{"formula": "triclinic Na2Mn3O7", "sg": "P-1, no. 2", "xc": "hybrid DFT (HSE06)", "formation energy per atom [eV/atom]": -1.76}
{"formula": "monoclinic Na2Al2Si3O10·3H2O", "sg": "Cc, no. 9", "xc": "G0W0@r2SCAN", "calculated lowest direct G₀W₀ quasiparticle gap including SOC [eV]": 8.38, "calculated G₀W₀+SOC gap difference Eg(direct) − Eg(fundamental) [eV]": 0.00}
{"formula": "tetragonal Mg3Zn12SnSe16", "sg": "I-4m2, no. 119", "xc": "r2SCANh", "calculated electronic band gap Eg with SOC included [eV]": 0.89, "mass per unit volume [g/cc]": 4.80, "energy relative to competing phases [meV/atom]": 55}
{"formula": "Sb3AsSe6", "sg": "R3", "xc": "DFT (r2SCAN)", "V/N [Å³/atom]": 34.2}
{"formula": "monoclinic RuGa15Ge4Sb8Te4", "sg": "Cm, no. 8", "xc": "hybrid DFT (HSE06)", "calculated Eg [eV]": 0.31}
{"formula": "tetragonal ScZr2Sb(001)", "sg": "I-4, no. 82", "xc": "r2SCAN+rVV10", "surface energy σ [J/m^2]": 1.60}
{"formula": "tetragonal Hf4TiN4", "sg": "I4/m, no. 87", "xc": "r2SCAN+rVV10", "mass per unit volume [g/cc]": 12.23, "energy relative to competing phases [meV/atom]": 53, "cohesive energy per atom [eV/atom]": 7.44, "electronic density of states at the Fermi level N(EF) [per eV per atom]": 0.41}
{"formula": "CoIn31Sn16Se16", "sg": "P2", "xc": "r2SCAN+rVV10", "formation energy per atom [eV/atom]": -0.26}
{"formula": "NbBe4", "sg": "I4/mmm", "case": "(100) surface", "xc": "DFT (r2SCAN)", "work function [eV]": 4.83}
{"formula": "tetragonal Tl24Hg7CdBr40(101)", "sg": "I-4m2, no. 119", "xc": "DFT (r2SCAN)", "remark": "perhaps lowered by a distortion", "surface energy σ [J/m^2]": 0.17}
{"formula": "1T-platinum ditelluride", "xc": "DFT (r2SCAN)", "shear modulus [GPa]": 26, "E-modulus [GPa]": 64}
{"formula": "monoclinic CsAg3S2", "sg": "C2/m, no. 12", "xc": "DFT (r2SCAN)", "magnetic moment [μB/atom]": 0.00}
{"formula": "cubic Co4Ga3Ge(110)", "sg": "Im-3m, no. 229", "xc": "DFT (r2SCAN)", "r2SCAN-calculated energy of nondissociative adsorption of N2 [eV]": -0.57}
{"formula": "tetragonal Ca4Au3Bi", "sg": "I4/mmm, no. 139", "xc": "r2SCAN+rVV10", "Wulff shape elongation": 1, "flatness of the equilibrium crystal shape": 1.02, "average surface energy of the equilibrium crystal shape [J/m^2]": 0.79, "formation energy at a particle size of 5 nm [eV/atom]": -0.678, "sphericity of the Wulff shape": 0.94}
{"formula": "trigonal PrAlGe2", "sg": "P-3m1, no. 164", "xc": "DFT (r2SCAN)", "remark": "4f moments left out", "magnetic moment [μB/atom]": 0.00}
{"formula": "orthorhombic Mg3WN4", "sg": "Pmn2_1, no. 31", "xc": "DFT (r2SCAN)", "formation energy per atom [eV/atom]": -1.08}
{"formula": "Cs3InO3", "sg": "P21/c", "xc": "an optimally tuned hybrid with spin-orbit coupling", "calculated Eg [eV]": 4.46}
{"formula": "tetragonal BeGeSb2", "sg": "I-42d, no. 122", "xc": "DFT (r2SCAN)", "calculated Eg^dir [eV]": 0.62, "calculated electronic band gap Eg with SOC included [eV]": 0.00}
{"formula": "rhombohedral tin telluride (SnTe)", "sg": "R3m, no. 160", "xc": "DFT (r2SCAN)", "formation energy per atom [eV/atom]": -0.27, "experiment": "SnTe (NaCl structure (B1), Fm-3m): formation enthalpy -61.2 kJ/mol (298 K)"}
{"formula": "hexagonal SmMn6Ge6", "sg": "P6/mmm, no. 191", "xc": "DFT (r2SCAN)", "remark": "4f moments left out", "magnetic moment [μB/atom]": 0.00}
{"formula": "orthorhombic lanthanum indate", "sg": "Pnma, no. 62", "xc": "a search for surface states (r2SCAN)", "remark": "may differ on a face or cut of like energy", "calculated in-gap extent of unoccupied surface states below the bulk CBM [eV]": 0.56, "calculated energy by which filled surface states extend into the bandgap [eV]": 0.18, "calculated energy range of the band gap covered by surface states [eV]": 0.73}
{"formula": "hexagonal Mn3Pt(10-12)", "sg": "P6_3/mmc, no. 194", "xc": "DFT (r2SCAN)", "work function [eV]": 3.93}
{"formula": "In2Te5(I)", "sg": "Cc", "xc": "hybrid DFT (HSE06)", "calculated Eg [eV]": 1.33}
{"formula": "orthorhombic V3GaC(010)", "sg": "Cmcm, no. 63", "xc": "DFT (r2SCAN)", "surface energy σ [J/m^2]": 2.37}